{"formula": "PbLi2Te3", "sg": "Imm2", "xc": "PET-OMat-S (machine-learned potential)", "energy of formation [eV/atom]": -0.50}
{"formula": "Ta9Sn2Pb", "sg": "C2/m", "xc": "DFT-HSE06", "energy of formation [eV/atom]": 0.02}
{"formula": "MgAuAl", "sg": "Cmcm", "xc": "DFT-HSE06", "remark": "doubtful: it includes the strain energy of another functional's geometry", "energy of formation [eV/atom]": -0.43}
{"formula": "Cs3RbSe2", "sg": "P-4m2", "xc": "r2SCAN+D3(BJ)", "energy of formation [eV/atom]": -1.29}
{"formula": "Li3NaB2F10", "sg": "C2/m", "xc": "DFT-r2SCAN", "energy of formation [eV/atom]": -3.13}
{"formula": "MgSn2Se3", "sg": "P-3m1", "xc": "PET-OMAD-S (machine-learned potential)", "energy of formation [eV/atom]": -0.69}
{"formula": "Ru3ZnSiGe", "sg": "I4/mmm", "xc": "rev-vdW-DF2", "remark": "doubtful: it includes the strain energy of another functional's geometry", "energy of formation [eV/atom]": -0.20}
{"formula": "Y4SrBaO8", "sg": "F-43m", "xc": "DFT (LDA)", "energy of formation [eV/atom]": -3.65}
{"formula": "Al8HfSc3", "sg": "P3m1", "xc": "DFT-r2SCAN", "energy of formation [eV/atom]": -0.53}
{"formula": "Zr2AlC", "sg": "R-3m", "xc": "DFT-r2SCAN", "energy of formation [eV/atom]": -0.76}
{"formula": "Al3RhRu3Ti", "sg": "Amm2", "xc": "DFT-PBEsol", "energy of formation [eV/atom]": -0.82}
{"formula": "ScYLi2S4", "sg": "P2/m", "xc": "BLYP", "energy of formation [eV/atom]": -1.91}
{"formula": "HgAuCsTe2", "sg": "Cmme", "xc": "PET-OMAD-S (machine-learned potential)", "energy of formation [eV/atom]": -0.42}
{"formula": "PbSn3Si2", "sg": "Imm2", "xc": "DFT-PBEsol", "energy of formation [eV/atom]": 0.21}
{"formula": "NiCuRu2", "sg": "P4mm", "xc": "MACE-MPA-0 (machine-learned potential)", "energy of formation [eV/atom]": 0.13}
{"formula": "Ni2LuCaAs2", "sg": "P-3m1", "xc": "PET-OMat-S (machine-learned potential)", "energy of formation [eV/atom]": -0.92}